First-principles data

MoOCl4 (I4, No. 79), vanadium at the molybdenum position, 1 in 4 | rVV10 | net spin magnetic moment per cell: 1 Bohr magnetons | largest single-site spin moment (m_max): 0.401 Bohr magnetons
Cu6Pd6Ca (C2/m, No. 12), neutral palladium-site vacancy (site 1 of 3), 26-atom cell | BEEF-vdW | density of states within about 0.4 eV of the Fermi energy: 0.350 states/eV per atom
V2BaO6 (C2/m, No. 12), (010) slab, 5.6 Å film | DFT-PBEsol | ionisation energy: 7.07 eV
Rh2YbSi2 (I4/mmm, No. 139), neutral silicon-site vacancy, 25-atom cell, from the pure elements | MS2 (remark: doubtful: it includes the strain energy of another functional's geometry) | defect formation energy: 3.46 eV
Cd8Mg (I4/mmm, No. 139) | DFT-HSE06 | computed energy gap: 0.00 eV
Ba3SiCl2 (Immm, No. 71) | DFT-PBEsol (remark: without LO-TO splitting) | ω_max(Γ): 209 1/cm
Fe2NaK3O8 (P-3m1, No. 164), osmium at the iron position, 1 in 4 | PBEsol+U | net spin magnetic moment per cell: 8 Bohr magnetons | largest single-site spin moment (m_max): 1.824 Bohr magnetons
CaBaLi2P2 (C2/m, No. 12) | DFT-PBEsol | cell volume per atom: 21.3 A^3/atom
InY4SeS2 (I-4m2, No. 119) | DFT-HSE06 | density of states within about 0.4 eV of the Fermi energy: 0.235 states/eV per atom | G_VRH: 46.61 GPa | isotropic Young's modulus in the Voigt–Reuss–Hill (VRH) scheme: 116.1 GPa | maximum zone-centre vibrational frequency of the computational cell: 274.2 1/cm | ΔH_mix relative to Y4InSe3 (I4/mmm) and Y4InS3 (I4/mmm): 3.219 meV atom⁻¹ | Poisson's ratio νH in the Hill approximation: 0.245
Ta3Sn (Pm-3n), Cr substituting for Ta, 1 in 24 | DFT-r2SCAN | density of states within about 0.4 eV of the Fermi energy: 0.913 states/eV per atom
Al2CuNb (P4/mmm, No. 123), palladium at the copper position, 1 in 8 | DFT-HSE06 (remark: doubtful: it includes the strain energy of another functional's geometry) | substitution energy E_sub: -0.99 eV
In2MgSe4 (I-42m, No. 121), (101) slab, 5.2 Å film | DFT-HSE06 | average nearest-neighbor distance: 2.583 Å | separation of the film's two opposite outermost atomic planes: 3.669 Å | shortest interatomic contact: 2.559 Å
InZnHf4C2 (P-6m2, No. 187), neutral hafnium-site vacancy (site 2 of 2), 32-atom cell, from the pure elements | DFT-PBEsol | defect formation energy: 4.93 eV
CuSr2O2ClBr (I4mm, No. 107), potassium at the strontium position (site 1 of 2), 1 in 10 | PET-OMAD-S (machine-learned potential) | substitution energy E_sub: 3.06 eV
Pb3GeO8 (P2) | DFT-r2SCAN | cell volume per atom: 12.6 A^3/atom
Pb3Zr5 (P63/mcm, No. 193) | vdW-DF-C09 | density of states within about 0.4 eV of the Fermi energy: 0.722 states/eV per atom
InAg2ScO4 (P-3m1, No. 164), (10-10) slab, 11.2 Å film | DFT-HSE06 | surface energy per unit area: 0.71 J m⁻²
Ta2Si (I4/mcm, No. 140), nickel at the tantalum position, 1 in 16 | SOGGA11 | substitution energy E_sub: 0.89 eV
CoFe4Si (P4/mmm, No. 123) | DFT-HSE06 | density of states within about 0.2 eV of the Fermi energy: 0.231 states/eV per atom | spin polarization near EF: -3.53 % | largest single-site spin moment (m_max): 3.182 Bohr magnetons
Fe2P2O7 (C2/m, No. 12), neutral oxygen-site vacancy (site 3 of 3), 33-atom cell | PBEsol+DMFT | largest local d moment surviving at long times in the paramagnet: 3.869 Bohr magnetons | max. instantaneous d moment: 3.887 Bohr magnetons
Co8Ta (I4/mmm, No. 139) | DFT-PBEsol | C13: 195.6 GPa | C33: 341.4 GPa | C44: 153.2 GPa | largest single-site spin moment (m_max): 1.369 Bohr magnetons | Poisson's ratio νH in the Hill approximation: 0.298 | longitudinal wave speed cL in a polycrystal: 5.993 km/s
Ca2SF2 (P-3m1), (11-20) surface, 9.7 Å film | DFT-HSE06 | computed lowest direct bandgap: 3.941 eV
Ga8Te4SeS3 (Pm, No. 6), neutral hydrogen at an interstitial site, 32-atom cell, from the pure elements | HSE06+D3(BJ) (remark: doubtful: it includes the strain energy of another functional's geometry) | defect formation energy: 1.49 eV
AlPd2Y2 (P4/mbm, No. 127), neutral hydrogen at an interstitial site, 30-atom cell, from the pure elements | DFT-r2SCAN | defect formation energy: -0.28 eV
In2ZnSe4 (P-42m, No. 111), neutral zinc-site vacancy, 28-atom cell, from the pure elements | r2SCAN+D3(BJ)-ATM | defect formation energy: 3.37 eV
Ga4Ru4Ca3 (I-43m, No. 217), neutral antisite calcium on the ruthenium sublattice, 33-atom cell | DFT-HSE06 | density of states within about 0.4 eV of the Fermi energy: 0.452 states/eV per atom
ZnBeS2 (Pmn21, No. 31), (010) slab, 7.2 Å film | DFT-HSE06 | computed lowest direct bandgap: 4.152 eV
Al4NiPtRu2 (P4/mmm, No. 123), (110) slab, 4.3 Å film | DFT-r2SCAN | work function Φ: 4.92 eV
Y6SbTe3S2 (C2/m, No. 12), (010) slab, 6.2 Å film | HISS | computed energy gap: 0.00 eV
chalcopyrite CuBSe2 (I-42d), Zr substituting for Cu, 1 in 8 | MACE-MPA-0 (machine-learned potential) | substitution energy E_sub: 0.10 eV
In2FeS4 (I-42m, No. 121) | TASK | largest single-site spin moment (m_max): 3.486 Bohr magnetons
AgLa2F8 (C2/m, No. 12) | DFT-PBEsol | cell volume per atom: 16.7 A^3/atom